First-principles data

When the Ge(Y)–Si(Y) center in C-type yttrium oxide (charge +1, spin 1/2, on the Y site with 6 O at a mean 2.28 Å and the Y site with 6 O at a mean 2.28 Å, about C1 symmetry, nucleus: O with 3 Y at 2.17 to 2.24 Å, 2.59 Å from the atom with the most spin, the higher in isotropic coupling's size of 2 such) is calculated with DD-PBE0 on HSE06 geometries (remark: this charge is never the stable one), the isotropic ¹⁷O hyperfine constant A_iso is -45.2 MHz, the anisotropic part b of the ¹⁷O hyperfine interaction (A∥ = a_iso + 2b) is -11.0 MHz, the e²qQ/h for ¹⁷O is -2.06 MHz and the site spin magnetisation (Voronoi-cell integration) is 0.082 electrons.
We ran HSE06 hybrid DFT on the Sn(Si)–Cu(i) center in low quartz (silica) (charge +2, spin 1/2, about C1 symmetry, nucleus: O with 1 Si at 1.67 Å, 1 Sn at 1.97 Å and 1 Cu at 2.09 Å, 2.09 Å from the atom with the most spin) and found that its isotropic ¹⁷O hyperfine constant A_iso is -34.5 MHz, its anisotropic part b of the ¹⁷O hyperfine interaction (A∥ = a_iso + 2b) is -8.45 MHz, its e²qQ/h for ¹⁷O is 5.52 MHz, its EFG asymmetry parameter η is 0.66, its site spin magnetisation (Voronoi-cell integration) is 0.044 electrons and its local s-channel spin population (PAW-sphere projection) is 0.004 electrons.
We ran DD-PBE0 on HSE06 geometries on F on O's site next to interstitial H in theta-Al2O3 (C2/m) (charge +1, spin 1/2, on the O site with 3 Al at a mean 1.83 Å, about C1 symmetry, nucleus: O with 3 Al at 1.73 to 1.84 Å, 2.51 Å from the atom with the most spin) (remark: this charge is never the stable one) and found that its isotropic ¹⁷O hyperfine constant A_iso is -38.2 MHz, its anisotropic part b of the ¹⁷O hyperfine interaction (A∥ = a_iso + 2b) is -7.77 MHz, its e²qQ/h for ¹⁷O is 3.54 MHz and its site spin magnetisation (Voronoi-cell integration) is 0.046 electrons.
We ran DD-PBE0 on HSE06 geometries on the N(O)–N(O) center in magnesium oxide (MgO) (charge +3, spin 1/2, about C2v symmetry, nucleus: O with 6 Mg at 2.08 to 2.20 Å, 3.03 Å from the atom with the most spin, mean of 4 alike) and found that its isotropic ¹⁷O hyperfine constant A_iso is -3.44 MHz, its anisotropic part b of the ¹⁷O hyperfine interaction (A∥ = a_iso + 2b) is -1.48 MHz, its e²qQ/h for ¹⁷O is 0.68 MHz and its site spin magnetisation (Voronoi-cell integration) is 0.006 electrons.
We ran DD-PBE0 on HSE06 geometries on the Ba(Hf)–C(O) center in monoclinic hafnium oxide (charge +1, spin 1/2, on the O site with 3 Hf at a mean 2.08 Å, about C1 symmetry, nucleus: O with 1 C at 1.40 Å and 3 Hf at 2.23 to 2.40 Å, 1.4 Å from the atom with the most spin) (remark: this charge is never the stable one) and found that its isotropic ¹⁷O hyperfine constant A_iso is -17.1 MHz, its anisotropic part b of the ¹⁷O hyperfine interaction (A∥ = a_iso + 2b) is -17.9 MHz, its e²qQ/h for ¹⁷O is -6.71 MHz and its site spin magnetisation (Voronoi-cell integration) is 0.101 electrons.
When the Co(Zr) defect in monoclinic zirconia (charge +2, spin 5/2, about C1 symmetry, nucleus: O with 1 Co at 2.08 Å and 3 Zr at 2.11 to 2.23 Å, 2.08 Å from the atom with the most spin) is calculated with r2SCAN on HSE06 geometries (remark: a lower, rearranged state exists; the ground state is unsure; in a test radical the isotropic part was over 25% off the all-electron value), the isotropic ¹⁷O hyperfine constant A_iso is -13.5 MHz and the anisotropic part b of the ¹⁷O hyperfine interaction (A∥ = a_iso + 2b) is -3.61 MHz.
When the Co(Ge) defect in tetragonal germanium dioxide (charge -2, spin 3/2, about D2h symmetry, nucleus: O with 2 Ge at 1.81 Å and 1 Co at 2.01 Å, 2.01 Å from the atom with the most spin, mean of 2 alike) is calculated with PBEsol on HSE06 geometries, the isotropic ¹⁷O hyperfine constant A_iso is -28.2 MHz, the anisotropic part b of the ¹⁷O hyperfine interaction (A∥ = a_iso + 2b) is -1.89 MHz, the e²qQ/h for ¹⁷O is 6.62 MHz and the site spin magnetisation (Voronoi-cell integration) is 0.059 electrons.
We ran DD-PBE0 on HSE06 geometries on the C(O) defect in A-type lanthanum oxide (charge 0, spin 1, on the O site with 6 La at a mean 2.73 Å, about C2h symmetry, nucleus: O with 4 La at 2.34 to 2.44 Å, 5.07 Å from the atom with the most spin, mean of 4 alike) and found that its isotropic ¹⁷O hyperfine constant A_iso is -1.87 MHz, its anisotropic part b of the ¹⁷O hyperfine interaction (A∥ = a_iso + 2b) is -0.73 MHz, its e²qQ/h for ¹⁷O is -0.49 MHz and its site spin magnetisation (Voronoi-cell integration) is 0.008 electrons.